Calculations on an O atom (neighbours In at 2.06 Å (which has 5 O), In at 2.09 Å (5 O), In at 2.13 Å (6 O)) in low-density non-crystalline InGaZnO<sub>4</sub> (mass density 4.75 g/cm³) (1 eV broadening applied, energies calibrated with the experimental ZnO peak, for defect-free quenched realization 3 after reorganising to a lower-energy structure) with r2SCAN with half a core hole (remark: not checked against measurements; a learned potential made the glass) yield a peak cross-section of the O K-edge absorption (1st of 2 peaks) of 1.10 Mb and a peak cross-section of the O K-edge absorption (2nd of 2 peaks) of 0.78 Mb.